{"compound": "Tl2SnF2Cl4", "space_group": "C2/m", "system": "-1% biaxial strain in the (001) plane", "method": "rev-vdW-DF2", "me* [m₀]": 0.80}
{"compound": "Au2ZnSiSeTe3", "space_group": "P1, No. 1", "method": "EV93", "remark": "doubtful", "me* [m₀]": 0.37}
{"compound": "Pb3Te2Br2", "space_group": "C2/m, No. 12", "method": "r2SCAN meta-GGA", "me* [m₀]": 0.24}
{"compound": "MgCd2Zn4Te7", "space_group": "R3m, No. 160", "system": "at 1 GPa", "method": "DFT (PBEsol)", "me* [m₀]": 0.09}
{"compound": "C4H10Se", "space_group": "P1, No. 1", "method": "rVV10", "me* [m₀]": 0.92}
{"compound": "Ca2GeO4", "space_group": "I4/mmm, No. 139", "system": "at 16 GPa", "method": "GLLB-SC", "me* [m₀]": 0.51}
{"compound": "RbKCuP", "space_group": "P21/m", "method": "r2SCAN meta-GGA", "me* [m₀]": 0.41}
{"compound": "cristobalite-type GeO2", "space_group": "P4_12_12, No. 92", "system": "-2.4% uniaxial strain along [110], other dimensions held", "method": "HSE06 hybrid DFT", "me* [m₀]": 0.44}
{"compound": "Ge6H18F2N2Pd", "space_group": "C2/m, No. 12", "method": "rVV10", "me* [m₀]": 1.01}
{"compound": "C10H5ClF2As2OS", "space_group": "P-1, No. 2", "method": "rVV10", "remark": "doubtful", "me* [m₀]": 6.23}
{"compound": "BeCdHgSe3", "space_group": "P3m1", "system": "+1% biaxial strain in the (0001) plane, other dimensions held", "method": "MVS", "me* [m₀]": 0.16}
{"compound": "Ga7AlTe2Se6", "space_group": "P3m1", "system": "+1% uniaxial strain along [1-100]", "method": "rev-vdW-DF2", "me* [m₀]": 0.09}
{"compound": "TiPt2S3Se3", "space_group": "R3, No. 146", "method": "TASK", "me* [m₀]": 1.90}
{"compound": "BaGe3Te4", "space_group": "Pm, No. 6", "method": "DFT-LDA", "me* [m₀]": 0.28}
{"compound": "IrSF", "space_group": "P3m1", "method": "rev-vdW-DF2", "me* [m₀]": 1.20}
{"compound": "CO2", "space_group": "Pbcn, No. 60", "system": "at 1.5 GPa", "method": "DFT-LDA", "remark": "doubtful: the pseudopotential, basis or grid may have caused an error", "me* [m₀]": 2.39}
{"compound": "corundum-type Mg4Ta2O9", "space_group": "P-3c1, No. 165", "system": "at 6 GPa", "method": "DFT (PBEsol)", "me* [m₀]": 1.09}
{"compound": "CH2Br2", "space_group": "C2/c, No. 15", "method": "HSE06+D3", "me* [m₀]": 0.82}
{"compound": "Ag3HfF7", "space_group": "Cm, No. 8", "system": "+2.4% uniaxial strain along [100], other dimensions held", "method": "r2SCAN meta-GGA", "me* [m₀]": 0.65}
{"compound": "chalcopyrite AgAlTe2", "system": "+3% biaxial strain in the (100) plane", "method": "mBJ", "me* [m₀]": 0.18}
{"compound": "RbBeP", "space_group": "P6_3/mmc, No. 194", "method": "DFT (PBEsol)", "me* [m₀]": 0.33}
{"compound": "Pb3Zn5S6Te2", "space_group": "P3m1, No. 156", "system": "on the lattice of Cd3Zn5S6Te2", "method": "r2SCAN meta-GGA", "me* [m₀]": 0.62}
{"compound": "ZnSnSSe", "space_group": "P6_3mc, No. 186", "system": "-1% biaxial strain in the (0001) plane", "method": "rev-vdW-DF2", "me* [m₀]": 0.43}
{"compound": "Mg7Se5Te2", "space_group": "R3m, No. 160", "method": "DFT (PBEsol)", "me* [m₀]": 0.18}